According to r2SCAN meta-GGA, Sr32RhSn16 (I4mm, #107) (remark: the magnetic order is undecided) has a largest atomic moment of 0.38 μB and a magnetisation of 0.01 T. According to RPBE against the same mixture relaxed again, BaFeO4 (barium ferrate) (Pnma, #62) (compare: mixture) has an energy in RPBE above the mixture of its competing phases of -165 meV per atom. According to r2SCAN+rVV10, Ca2InThTe4(001) (I4/mmm, #139) has a surface energy of 0.51 J/m2. At the rev-vdW-DF2 level, Y3C5I (C2/m, #12) shows a net magnetic moment of 0.00 μB/atom. At the r2SCAN meta-GGA level, β-mercury sulfide(100) (remark: on (100), next to Hg and S) shows a barrier to splitting gaseous H2 in r2SCAN of 1.24 eV, a transition-state energy for splitting H2 in r2SCAN of 1.24 eV and an energy of H2's fragments side by side in r2SCAN of 0.48 eV. According to OFR2, hcp nickel has a largest atomic moment of 0.69 μB, a magnetisation of 0.72 T, a size of the spin polarisation at Fermi level of 84 % and a lead of parallel spins over the best other order of 36 meV per magnetic atom. Measurements on Ni (cubic, Fm-3m) find a saturation magnetisation of 0.61 T (298 K). Measurements on Ni (fcc, Fm-3m) find an ordered moment of 0.6 μB (for Ni, 0 K, neutron diffraction). According to r2SCAN meta-GGA, BiInO4 (P2/c, #13) has a density of 8.22 g/cm³ and a cohesive energy of 3.97 eV/atom. According to r2SCAN meta-GGA, Sn2TeSe(001) (Pmc21, #26) has a surface energy of 0.13 J/m2.